crystal; space group; theory; hole effective mass mh* harmonically averaged over directions [m₀]
In4Se3S; No. 160; r2SCAN; 0.260